DFT results

crystal; space group; functional; result
B2 W0.5Mo0.5; Pm-3m, #221; PBE; "theoretical density 14.60 g/cc; mean distance to the closest neighbouring atom 2.745 Å; unit-cell parameter a 3.169 Å; closest interatomic contact involving tungsten 2.745 Å"
V3FeCo2C; Fd-3m, #227; PBE; net magnetization 0.20 μ_B/atom
HNiS2; Cmcm, #63; PET-OMat-S (machine-learned potential); minimum optical phonon frequency ω_min at the Γ point (imaginary modes negative) -929.8 1/cm
ordered Ge0.5Si0.5O2; P6_3, #173; PBE+D3(BJ); hole effective mass (harmonic mean over directions) 2.159 m_e